Simulation summary

LiRuO3 (100) surface (Pnma, orthorhombic), t_film = 10.3 Å
functional: r2SCAN meta-GGA
DOS within ~0.2 eV of E_F: 0.582 states/eV per atom